Calculated properties

We ran harmonic transition-state theory on RPBE//rev-vdW-DF2 on the reaction Mo(CO)2* → Mo(CO)* + CO* on Si-terminated Mo5Si3(110) (remark: only an estimate, as no saddle converged) and found that its log10 of the forward rate constant in s⁻¹ at 200 °C is 4.1, its log10 of the forward rate constant in s⁻¹ at 300 °C is 5.6, its log10 of the forward rate constant in s⁻¹ at 400 °C is 6.6 and its log10 of the backward rate constant in site⁻¹ s⁻¹ at 300 °C and unit coverages is 6.1.
When the gas-phase abstraction Mo((CH3)3CN)2Cl2 + SiH3 → Mo((CH3)3CN)2Cl + SiH3Cl is calculated with PBE0-D3(BJ)//ωB97X-D3(BJ) (remark: the same calculation in ωB97M-V missed its lab check on activation energies; the saddle lies below the separated products), the enthalpy of activation at 298 K (doublet pathway, from separated reactants) is -41.3 kJ/mol.